crystal, functional, remark, "G_ads (harmonic), 10 Pa, 200 °C [eV]", "G_ads (harmonic), 10 Pa, 300 °C [eV]", "G_ads (harmonic), 10 Pa, 400 °C [eV]"
BF3 adsorbed on Mo(111), optB88-vdW//rev-vdW-DF2, the same calculation in rev-vdW-DF2 missed its lab check on binding energies, -0.05, 0.19, 0.43
"CH4/TiSi2(021) adsorption system (C49 phase, Si outermost layer, axes ordered a < c < b)", rev-vdW-DF2, this method missed its lab check on binding energies, 0.68, 0.83, 0.98
AlF(ads) on Rh(111), rev-vdW-DF2, this method missed its lab check on binding energies, -2.00, -1.77, -1.54
SiF2I2 adsorbed on Si-terminated hexagonal MoSi2(10-11), optB88-vdW//rev-vdW-DF2, the same calculation in rev-vdW-DF2 missed its lab check on binding energies, 0.66, 0.92, 1.17